DFT results

crystal & symmetry & case & theory & remark & result \\
\hline
tetragonal Pt4PdAu & P4/mmm, No. 123 & neutral antisite Pt on the Pd sublattice (Pt_Pd), calculated in a cell of 24 atoms & GGA-PBEsol & - & N(E) within ~0.4 eV of E_F 1.299 states/eV per atom \\
(10-10) 2H delafossite AgAlO2 surface & - & thickness t = 10.0 Å & HISS & - & VBM depth below vacuum 6.28 eV \\
tetragonal AgCuAl2S4 & I-42m, No. 121 & Al-site Ge (Ge_Al), 1 out of 8 & DFT-LDA & doubtful: it includes the strain energy of another functional's geometry & substitution energy E_sub 2.70 eV \\
(010) orthorhombic Ta11Nb surface & Cmmm, No. 65 & thickness t = 7.0 Å & r²SCAN & - & theoretical band gap 0.00 eV \\